Simulation summary

| formula | symmetry | system | functional | remark | result |
|---|---|---|---|---|---|
| β-Si3N4(10-10) with 4.5 × 10¹⁴ NH2/cm² and 4.5 × 10¹⁴ NH/cm² | - | etch step (*N)3SiF + HF(g) → (*N)2SiF2 + *NH (HF breaking the Si-N back bond), 1.32 nm² slab model | HSE06-D3(BJ)//r²SCAN+rVV10 | r2SCAN+rVV10 missed its lab check on barriers; a higher saddle may lie on the way | activation barrier relative to the adsorbed reactants 1.98 eV; barrier height relative to the separated reactants 1.08 eV; reverse activation energy 1.37 eV |
| decomposition of surface-bound SiHCl3 to surface-bound SiHCl2 and Cl on Si-terminated MnP-type RhSi(011) (b < a < c) bearing a F precoverage of 10.1 per nm² | - | lateral cell area: 1.58 nm² | harmonic transition-state theory on optB88-vdW//rev-vdW-DF2 | the same calculation in rev-vdW-DF2 missed its lab check on clean surfaces' barriers; the layer has a lower arrangement that the search missed; the surface itself rearranges; counts from the reactant's rearranged layer; the top may be too high, as its layer is in a higher form than the reactant's; may include a further rebuilding of the surface | log10 of the reactive sticking probability at 300 °C, assuming no blocking by the layer -17.0 |
| aluminium nitride (AlN) | - | pair made of a Li substitutional on Al and a Hf substitutional on Al (Li(Al)–Hf(Al)), charge +1, spin 1, about Cs symmetry, nucleus: Hf with 5 N at 1.99 to 2.82 Å, part of the defect, 4.43 Å from the atom with the most spin | PBEsol on HSE06 geometries | - | net unpaired spin inside the atomic Voronoi polyhedron 0.008 electrons |
| initially bare TiN(100), then modified (N replaced by 2 O: 8.4 per nm²) | - | recoil ejection of O from the surface, kick along the outward normal to the O atom, which has 3 O-Ti bonds to the surface and lies 0.21 Å below the highest atom, 0.71 nm² cell at 0 K, one trajectory after a recoil of 11.51 eV | r²SCAN molecular dynamics | - | surface-normal KE of O (t = 48.95 fs) 1.43 eV; surface-normal KE of O (t = 63.02 fs) 1.10 eV |
| diffusion of F along the Ir(111)–TaN(0001) coincidence boundary, with Ta-terminated WC-type TaN | - | coincidence-site match of 16:13 surface cells, θ = 13.9°, TaN strain 2.7%, 2.7% | RPBE | the same calculation in r2SCAN missed its lab check; an idealized interface; metastable, as the host can rebuild around the defect | vacancy-mediated migration barrier of substitutional F on Ir sites along [-101], as an F–vacancy pair 2.62 eV; vacancy-mediated migration barrier of substitutional F on Ir sites along [1-21], as an F–vacancy pair 2.62 eV |
| the gas-phase abstraction Pt(CH3)2(cod) + NH2 → Pt(cyclo[CH2CH2CHCHCH2CHCHCH])(CH3)2 + NH3 | - | cod: 1,5-cyclooctadiene | r²SCAN-D4//ωB97X-D3(BJ) | the same calculation in ωB97M-V missed its lab check on activation energies | Δ‡H at 298 K (doublet PES, referenced to separated reactants) -9.0 kJ mol⁻¹ |
| baddeleyite (zirconium(IV) oxide) | - | pair made of a Ta substitutional on Zr and a Ga substitutional on Zr (Ta(Zr)–Ga(Zr)), charge -1, spin 1/2, about C1 symmetry, nucleus: Ta with 7 O at 2.02 to 2.22 Å, part of the defect and with the most spin | PBEsol on HSE06 geometries | transition-metal guests' couplings missed their lab check; the orbital term is left out, and may be large; the isotropic part lacks core polarization | ¹⁸¹Ta anisotropic hyperfine parameter b (A∥ = a + 2b) 56.3 MHz |
| amorphous InGaZnO4 with 6.9 OH per nm² | - | reaction O-H* + SiHCl3 → O-SiHCl2* + HCl (first ligand exchange), 1.16 nm² cell | RPBE//r²SCAN+rVV10 | r2SCAN+rVV10 missed its lab check on barriers; a higher saddle may lie on the way; one patch of a glass that a learned potential made | ETS relative to the separated reactants 0.41 eV; reverse activation barrier Ea,r with respect to the adsorbed products 0.63 eV |
| hafnon (hafnium(IV) silicate) | - | pair made of a Ti substitutional on Hf and antisite Si on the Hf sublattice (Ti(Hf)–Si(Hf)), charge -1, spin 1/2, about Cs symmetry, nucleus: Si with 4 O at 1.62 to 1.63 Å, 3.41 Å from the atom with the most spin | r²SCAN on HSE06 geometries | the isotropic part lacks core polarization | ²⁹Si Fermi contact term -7.83 MHz; ²⁹Si anisotropic HFCC A_aniso (A∥ = A_iso + 2A_aniso) -0.78 MHz |
| TiCpCl3 adsorbed on Si/Ti-terminated C54-TiSi2(131) (axes a < b < c) | - | - | rev-vdW-DF2 | this method missed its lab check; some starts fell apart, so it may be short-lived | adsorption energy E_ads (negative = bound) -2.83 eV; energy of formation from Ti(s), CH4(g), HCl(g) and H2(g) -1.68 eV |
| Ge dangling bond with three Ge back-bonds in the near-interface region of Ge(001) covered by SiO2 | - | 0.7 Å into the Ge from interface 1, total charge 0, reaction: Ge• + HCl → Ge-Cl + H | HISS | one path at one site in one model; the released atom ends up bonded, not free; an end point may not be fully relaxed; the reactants have a lower arrangement; not checked against measurements | relative energy of the initial state (zero: separated neutral dangling bond and HCl gas molecule) 0.84 eV |
| hexagonal La2O3 | P-3m1 | Hf on La's site next to a vacancy of La, charge +1, spin 1/2, about C1 symmetry | DFT-HSE06 | a lower, rearranged state exists | integrated spin density summed over all Hf sites 0.00 electrons; integrated spin density summed over all La sites 0.00 electrons; integrated spin density summed over all O sites 1.00 electrons |
| the reaction NH3* → NH2* + H* on Ir(211) precovered with 1.6 (MeCp) per nm² | - | 1.82 nm² cell | RPBE//rev-vdW-DF2 | any barrier to entering the layer is left out | saddle-point energy with respect to the gaseous reactant 0.33 eV |
| an extra Pd atom in amorphous WSi2 | - | relaxed from the largest voids, mean over sites | RPBE on r²SCAN geometries | not checked against measurements; a learned potential made the glass | formation energy in the Pd-rich limit (bulk Pd reference) -0.99 eV |
| gallium monoarsenide (GaAs) | - | pair made of an O substitutional on As and antisite As on the Ga sublattice (O(As)–As(Ga)), charge 0, spin 1/2, about C3v symmetry, nucleus: As with 3 Ga at 2.45 to 2.48 Å and 1 As at 2.49 Å, 2.49 Å from the atom with the most spin, mean of 3 alike | DFT-HSE06 | this charge is never the stable one; the cell is far too small for this state; the isotropic part lacks core polarization; in a test radical the isotropic part was over 25% off the all-electron value | ⁷⁵As hyperfine principal component A1 (ordered by increasing magnitude) 116 MHz; ⁷⁵As A-tensor principal value (second largest in magnitude) 117 MHz; largest-magnitude principal value of the ⁷⁵As hyperfine tensor 138 MHz |
| first saddle point on the reaction path for Ga–O bond rupture by HCl in water-solvated Ga(OH)2(H2O)-OGa(OH)2(H2O) (cluster model for Ga2O3) | - | 3 further explicit waters, etchant at 1 mol/L, its parts already together, a path on which the metal first binds the new group; at this point: Ga-Cl forms and H transfer | B3LYP-D4/C-PCM | - | distance between the central Ga and the leaving O 1.932 angstrom; magnitude of the imaginary frequency ν‡ 592 cm⁻¹; forming Ga–Cl bond distance 2.591 angstrom; angle between the forming bond and the leaving-group bond 86 degrees |
| organosilicate glass (SiCOH) with one methyl group to each Si (modelled as Si22C22O33H66) | - | reaction Si-O + CH3OH → Si-OCH3 + H-O of one molecule with one Si-O bond, at one 1.63 Å bond picked for a low product, with the attacked Si bonded to 4 O, and the leaving O to 2 Si at an angle of 128° to the bond | r²SCAN+rVV10 | barely checked against measurements; the glass is a bond-switching model; probably about 0.2 eV too low, to judge by coupled cluster on molecules | energy of the transition state with respect to the separated reactants (free molecule and glass) 1.64 eV; ΔE‡ relative to the molecule's lowest minimum beside the bond 1.75 eV |
| polar orthorhombic ZrO2 (S.G. 29, Pca21), 3.12% O site vacancies, uncompensated | - | (001) film at -2% biaxial strain, Zr32O62 cell, lowest unconstrained path found for polarization reversal in 32 formula units | DFT (LDA) | not checked against measurements; the path passes a structure below both polar states; a path that begins at a vacancy wasn't tried | energy barrier for polarization reversal 30.5 meV per formula unit |
| tetraboron carbide (B4C) | Cm, no. 8 | interstitial Mn (Mn(i)) | DFT-HSE06 | - | shortest Mn–B bond length, q = +2 2.04 angstrom; shortest Mn–B bond length, q = +1 2.03 angstrom; shortest Mn–B bond length, q = 0 1.95 angstrom; shortest Mn–B bond length, q = -1 1.90 angstrom; shortest Mn–B bond length, q = -2 1.91 angstrom |
| a single Sb adatom on bare Si(100), with buckled dimers (p(2×2)) | - | - | r²SCAN+rVV10 in VASP | this method missed its lab check on barriers; the adatom is metastable, as it's lower once it enters or rearranges the surface; may depend on the cell and k-mesh | minimum activation energy for surface diffusion by hopping 0.455 eV |
| germanium (Ge) | - | substitutional Mg (Mg(Ge)), at the measured lattice, charge -1, spin 1/2, about Cs symmetry, nucleus: Ge with 4 Ge at 2.44 to 2.46 Å, 6.32 Å from the atom with the most spin, mean of 2 alike | PBEsol on HSE06 geometries | not fully relaxed; probably depends on the cell's size; sensitive to the k-mesh; the isotropic part lacks core polarization | a_iso(⁷³Ge) -1.00 MHz; ⁷³Ge anisotropic hf coupling A_aniso (A∥ = A_iso + 2A_aniso) -1.23 MHz |
| the reaction NH3* → NH2* + H* on Ru(10-15) precovered with 1.2 dmpd per nm² | - | 1.69 nm² cell, dmpd: 2,4-dimethylpentadienyl | RPBE//rev-vdW-DF2 | not checked against measurements | ΔE of reaction with adsorbates at infinite separation -0.49 eV |
| Zn single atom on free-standing 1L 1T-PtSe2 with one V_Pt | - | adatom arriving from the upper side, at its relaxed position, 47-atom periodic layer | r²SCAN+rVV10 | - | HOMO energy relative to the vacuum level on the atom's side -5.17 eV; E_LUMO − E_vac (atom side) -4.48 eV |
| amorphous In-Ga oxide (In:Ga = 1:1) | - | In atom (bonded to 6 O; 3.84 Å from the defect) at an O vacancy holding one H (charge +1; as H on metal; the missing O was bonded to 3 In and 1 Ga; nearest metals Ga at 1.9 Å, In at 2.3 Å, In at 2.6 Å, In at 2.7 Å and Ga at 3.6 Å) | LAK on r²SCAN geometries | such values missed their lab check, which had only other elements; a learned potential made the glass | ¹¹⁵In nuclear quadrupole coupling constant (C_Q) 217 MHz |
| a free-standing (11-20) film of 10 cation layers cut from wurtzite (P63mc) GaN | - | with 3 H2O taken up on each face per 29 Å² cell | r²SCAN+rVV10 | not checked against measurements; sensitive to the arrangement of H; the k-mesh can miss a band edge | IP (average of both sides) 5.75 eV; mean electron affinity of the two faces 3.12 eV |
| Si-on-C substitution near the SiO2/4H-SiC interface in polar-face model 3 | - | site bound to 4 Si in 4H-SiC, 6.4 Å from interface 1, where its (0001) silicon face meets SiO2 | HISS | one site in one model; the same calculation in HSE06 missed its lab check | Et − Ev (+1/0), 4H-SiC 0.52 eV |
| substitutional CH at the Se site in a freestanding GaSe monolayer | - | - | DFT-HSE06 | a lower bound, as the guest's own compounds aren't counted; not checked against measurements | neutral formation energy, Ga-rich, with C from graphite and H from H2 gas 1.74 eV; neutral formation energy, Se-rich, with C from graphite and H from H2 gas 3.16 eV |
| In2O3 (amorphous) | - | O atom (neighbours In at 2.10 Å (which has 5 O), In at 2.10 Å (4 O), In at 2.26 Å (5 O), In at 2.34 Å (5 O); 2.89 Å from the defect) at an O vacancy holding one H (charge 0; as H on metal; the missing O was bonded to 4 In; nearest metals In at 2.4 Å, In at 2.5 Å, In at 2.5 Å, In at 2.5 Å and In at 2.6 Å) | HSE06 on r²SCAN geometries | a learned potential made the glass; it may ionize in a larger cell; this form is never the stable one in HSE06 | spin-up minus spin-down s-electron count in the atomic PAW sphere 0.006 electrons; p-projected spin density integrated over the atomic PAW sphere 0.047 electrons |
| cubic yttrium sesquioxide | Ia-3, no. 206 | Y monovacancy (V(Y)), at the Y site with 6 O neighbors (average distance 2.28 Å), spin moment 1 μB in the -2 charge state and 0 μB in the -3 charge state | DFT-r2SCAN | one charge is never the lowest (negative U); the host also self-traps holes; such energies were too low in their lab check | photon energy of vertical emission on hole capture at charge -3, if radiative 0.45 eV; Franck-Condon photoionization energy for hole release from charge -2 1.87 eV |
| α-cristobalite SiO2(101) with 2.4 trimethylsilyl-capped oxygen atoms and 2.4 OH groups per nm² | - | band of the antisymmetric deformation of CH3 bonded to Si (6 modes per cell) at the reacting site before the step O-H* + HfCl4 → O-HfCl3* + HCl, A_cell = 1.6 nm² | r²SCAN+rVV10 | not checked against measurements; one of several forms of this termination | IR band intensity per simulation cell (electric field along the surface normal) 4.4 km/mol |
| the reaction RuF5* → RuF4* + F* on Ru/Si-terminated CsCl-type RuSi(110) precovered with 6.2 Cl per nm² | - | 0.97 nm² cell | r²SCAN+rVV10//rev-vdW-DF2 | the same calculation in rev-vdW-DF2 missed its lab check on clean surfaces' barriers; the saddle has no imaginary mode on a rigid slab; the surface itself rearranges; the search may have missed a lower arrangement of the layer | saddle-point energy with respect to the gaseous reactant -3.10 eV; ΔΔE_TS (covered − clean, each vs. gas phase) 0.66 eV |
| a shorted capacitor of polar (Pca21) Hf0.5Zr0.5O2 (001) between O-ended RuO2(100) electrodes | - | 8 cation planes thick, ordered alloy, rutile RuO2 strained to fit the film, abrupt single-domain model, polarization counted from cubic fluorite, with 1 O added for each outermost cation at its top interface | RPBE on r²SCAN+rVV10 geometries | not checked against measurements; carriers spilled into the film in r2SCAN+rVV10, so barriers and fields reflect a pinned band edge, not the interface; sensitive to spin; such voltages were far off in lab checks, mostly with the wrong sign | top-minus-bottom electron barrier asymmetry at D = 0, expressed as a voltage 1.61 V |